Computed values

| formula | symmetry | case | theory | remark | result |
|---|---|---|---|---|---|
| reaction AlH2(iPr-amd)* → AlH2* + iPr-amd* on Al/Cu-terminated θ-CuAl2(101) | - | iPr-amd: N,N'-diisopropylacetamidinate | RPBE//rev-vdW-DF2 | the reactant is unbound in this method, so this means little | activation barrier from the adsorbed reactant 1.12 eV |
| amorphous GaZnO_x (Ga/Zn = 5/1) | - | O atom (bonded to 3 Ga at 1.84 to 1.99 Å), non-defective cell, melt-quench realization 7 | HSE06 on r2SCAN geometries | such values missed their lab check; a learned potential made the glass | quadrupole coupling C_Q of ¹⁷O 5.40 MHz |
| interstitial O near the Si(111)/SiO2 interface | - | depth 0.7 Å in Si (interface 2), bonded to 2 Si in charge state 0 and to 2 Si in charge state -2 | DFT-r2SCAN | one site in one model; one charge is only metastable; its rebonding leaves an atom further out short of a bond; its depth differs with its charge; the same calculation in HSE06 missed its lab check | transition level above valence band of Si (-1/-2) 1.09 eV |
| α-cristobalite SiO2(101) with 4.9 single silanols per nm² | - | reaction O-H* + WCl6 → O-WCl5* + HCl (first ligand exchange), 1.63 nm² cell | r2SCAN+rVV10 | - | length of the new W-O bond in the product 1.85 Å |
| SiH3N(CH3)2 on Si-terminated Mo3Si(110) with 5.9 I atoms per nm² preadsorbed | - | cell cross-section 1.35 nm^2 | rev-vdW-DF2 | - | net Bader charge on the adsorbate 0.02 e; work function change on adsorption -0.20 eV; highest harmonic wavenumber of the adsorbate 3000 cm-1 |
| bcc Mo Σ7(321)[-111] symmetric tilt GB with Mg solute | - | occupying Mo lattice sites, 5.38 solutes per nm² | r2SCAN + Landauer transport | this method missed its lab check on pure metals' clean boundaries; the solute changed the boundary's structure; may not be converged | specific resistance added to the clean boundary's 0.291 fΩ m²; specific resistance 1.06 fΩ m²; mean electron reflection probability 55.8 %; Landauer conductance per area 0.5270 ×10¹⁵ S/m² |
| amorphous InGaO_x (In/Ga = 2/1) | - | Ga atom (with a share of the trapped electrons; neighbours O at 1.88, 1.91, 1.95 and 2.11 Å; nearest metal Ga at 2.49 Å; 2.09 Å from the defect) at an O vacancy holding one H (charge -1; as H on metal; the missing O was bonded to 2 In and 2 Ga; nearest metals In at 1.9 Å, Ga at 2.1 Å, In at 2.2 Å, Ga at 2.3 Å and Ga at 3.4 Å) | LAK on r2SCAN geometries | such values missed their lab check; a learned potential made the glass; it may ionize in a larger cell; metals trap two of the electrons, and in HSE06 such forms are almost never as stable as charge +1; includes a lasting rearrangement of the glass | quadrupole coupling C_Q of ⁷¹Ga -17.9 MHz; field-gradient asymmetry η 0.65 |
| C_O near the a-SiO2/a-InGaZnO4 interface (model 2) | - | d_int = 1.7 Å (in a-SiO2, from interface #1) | TASK | one site in one model; a metastable level in HSE06; includes a wider rearrangement of the stack; the same calculation in HSE06 missed its lab check | transition level above valence band of amorphous InGaZnO4 (+2/+1) 1.00 eV |
| zinc-blende GaAs | F-43m | Hf migration by the vacancy mechanism, path: the lowest for long-range travel, on Ga's site, paired with a vacancy of Ga, charge -2 | DFT-r2SCAN | a rival form or path lies close; this method missed its lab check | lowest principal value of the saddle's elastic dipole less the ground state's orientation average (positive if it expands the crystal) -3.2 eV; middle principal value of the saddle's elastic dipole less the ground state's orientation average (positive if it expands the crystal) 0.6 eV; highest principal value of the saddle's elastic dipole less the ground state's orientation average (positive if it expands the crystal) 5.1 eV |
| H loss from N(CH3)2* to give CH3NCH2* and H* on the Si-terminated (10-12) facet of TaSi2 already carrying 11.8 Si adatoms per nm² | - | cell cross-section 1.53 nm^2 | harmonic transition-state theory on rev-vdW-DF2 | this method missed its lab check on clean surfaces' barriers | log10 of the forward rate constant in s⁻¹ (200 °C) -0.7; log10 of the forward rate constant in s⁻¹ (300 °C) 1.6; log10 of the forward rate constant in s⁻¹ (400 °C) 3.3; log10 of the backward rate constant in s⁻¹ (300 °C, per site at unit coverages) -0.5 |
| NbSi2 | P6222 | Ti migration by the vacancy mechanism, on Nb's site, paired with a vacancy of Nb | DFT-r2SCAN | not checked against measurements; an upper bound; activation energies built on it missed their lab check | migration barrier (along [001]) 4.73 eV; upper bound on the migration barrier (in all three dimensions) 5.11 eV; top of the highest hop in which the guest moves (above the lowest guest-vacancy pair) 4.21 eV |
| the reaction CH3OH* → CH3O* + H* on Rh(211) precovered with 1.7 (MeCp) per nm² | - | 1.78 nm² cell | optB88-vdW//rev-vdW-DF2 | the same calculation in rev-vdW-DF2 missed its lab check on clean surfaces' barriers; the layer has a lower arrangement that the search missed | activation barrier from the adsorbed reactant 0.64 eV; reverse activation barrier from the separately adsorbed products 1.12 eV |
| clean m-HfO2(-111) | - | reaction Hf(acac)3* + Hacac(g) → Hf(acac)4* + H* (on O) at a top Hf atom (originally bonded to 6 O), 1.31 nm^2 surface supercell | rev-vdW-DF2//r2SCAN+rVV10 | not checked against measurements; a state may be metastable; crowded by its periodic images | reaction energy of the ligand's uptake -0.89 eV |
| Si(100)-(2×1) surface made up of H–Si–Si–NH2 dimers with all NH2 groups on one side of the row | - | gain peak (mostly the antisymmetric deformation of CH3 bonded to Si) in the infrared difference spectrum (after less before, reacting groups only, field normal to the surface, 20 cm-1 line width) of the step N-H* + SiMe3(NMe2) → N-SiMe3* + HNMe2, supercell cross-section 1.2 nm² | r2SCAN+rVV10 | not checked against measurements; the product may have lower forms | infrared intensity gained (per cell, as that of one line of the same height) 7.2 km/mol |
| In-Ga-Zn oxide (amorphous, 2:3:1 metal atomic ratio) | - | O atom (neighbours Zn at 1.92 Å (which has 4 O), Ga at 1.95 Å (4 O), In at 2.19 Å (5 O), In at 2.46 Å (6 O); 2.85 Å from the defect) at an O vacancy (charge 0; the missing O was bonded to 1 In and 2 Ga; nearest metals Ga at 1.6 Å, In at 1.7 Å, Ga at 2.2 Å, Zn at 2.9 Å and In at 3.1 Å), 1 eV smearing, energy calibration from the experimental ZnO peak position | r2SCAN with half a core hole | such values missed their lab check; a learned potential made the glass | onset of the O K-edge absorption (where the cross-section reaches 0.25 Mb) 531.92 eV; centroid of the O K-edge absorption (over 528 to 548 eV) 538.23 eV; peak energy of the O K-edge absorption (1st of 3 peaks) 533.3 eV; peak energy of the O K-edge absorption (2nd of 3 peaks) 536.2 eV; peak energy of the O K-edge absorption (3rd of 3 peaks) 538.7 eV |
| lone Ag ad-atom on Cu(110) | - | - | r2SCAN+rVV10 | - | energy change on exchange with a surface atom 0.197 eV |
| zinc-blende GeSi | - | germanium divacancy, ordered alloy, total magnetic moment 0 μB for q = 0 and 1 μB for q = -1 | DFT-HSE06 | the same atoms are lower as another defect; the spin is unsure; may be a broken-symmetry spin state; such values missed their lab check | relaxation energy (charge 0, from the geometry of charge -1) 0.15 eV; Huang Rhys factor (charge 0, from the geometry of charge -1) 9.0; effective phonon energy (charge 0, along the 0/-1 configuration coordinate) 16 meV; relaxation energy (charge -1, from the geometry of charge 0) 0.21 eV; Huang Rhys factor (charge -1, from the geometry of charge 0) 11; effective phonon energy (charge -1, along the 0/-1 configuration coordinate) 19 meV |
| Au | Fm-3m | F–vacancy complex, vacancy creation plus F insertion beside 12 Au, HF dissociating to supply F and give off H2 | PBEsol on rescaled r2SCAN geometries | not checked against measurements; it has a very soft mode at the vacancy, so its vibrations are rough | solution energy (with zero-point energy from r2SCAN) 2.05 eV |
| monoclinic HfO2 | - | silver on the hafnium site, charge +2, spin 1/2, about C1 symmetry, nucleus: O with 1 Ag at 2.10 Å and 3 Hf at 2.23 to 2.50 Å, 2.56 Å from the atom with the most spin | DD-PBE0 on HSE06 geometries | - | isotropic ¹⁷O hyperfine coupling a -14.3 MHz; axial ¹⁷O hyperfine coupling b (A∥ = a + 2b) -10.6 MHz; quadrupole coupling eQVzz/h of ¹⁷O -7.70 MHz; net spin on the atom (in its Voronoi cell) 0.077 electrons |
| gaseous TaCl5(CO) | - | name: carbonylpentachlorotantalum | G0W0@ωB97X-D3(BJ)//ωB97X-D3(BJ) | not checked against measurements | binding energy of occupied level 1 (counted from the highest, with levels of like energy grouped) 11.0 eV; binding energy of occupied level 2 (counted from the highest, with levels of like energy grouped) 11.8 eV; binding energy of occupied level 3 (counted from the highest, with levels of like energy grouped) 11.9 eV; binding energy of occupied level 4 (counted from the highest, with levels of like energy grouped) 13.1 eV; binding energy of occupied level 5 (counted from the highest, with levels of like energy grouped) 13.7 eV; binding energy of occupied level 6 (counted from the highest, with levels of like energy grouped) 13.8 eV |
| LiRh3 | Imm2 | - | DFT-PBEsol | not checked against measurements | ballistic conductance per area (across the (001) plane) 1.02 ×10¹⁵ S/m²; ballistic conductance per area (across the (100) plane) 1.38 ×10¹⁵ S/m²; ballistic conductance per area (across the (010) plane) 0.827 ×10¹⁵ S/m²; ballistic conductance per area (across the (110) plane) 1.36 ×10¹⁵ S/m²; ballistic conductance per area (across the (101) plane) 1.30 ×10¹⁵ S/m²; ballistic conductance per area (across the (011) plane) 1.02 ×10¹⁵ S/m² |
| reaction MoO2Br2(g) + 3/2 Si2Cl6(g) + 13/2 H2(g) → MoSi2(s) + SiBr2(g) + 9 HCl(g) + 2 H2O(g) | - | - | optB88-vdW//rev-vdW-DF2 | this method missed its lab check, putting depositions too far uphill | electronic reaction energy 6.70 eV; reaction free energy with each gas at 1 bar (200 °C) 4.62 eV; reaction free energy with each gas at 1 bar (300 °C) 4.13 eV; reaction free energy with each gas at 1 bar (400 °C) 3.65 eV |
| P21/c HfO2 with 6.25% of the cations replaced by Si and 6.25% by Sn | - | σ = 0, single SQS configuration, Hf28Si2Sn2O64 | DFT-HSE06 | not checked against measurements | shortest edge of the pseudocubic cell 5.094 Å; middle edge of the pseudocubic cell 5.099 Å; longest edge of the pseudocubic cell 5.353 Å |
| interstitial hydrogen in amorphous indium germanium oxide (In:Ge = 5:1) | - | - | DFT-HSE06 | a learned potential made the glass; not checked against measurements; in r2SCAN it would probably ionise first at some sites | standard deviation over sites of the lowest single-hop barrier (charge -1, H moves among the metals) 0.30 eV |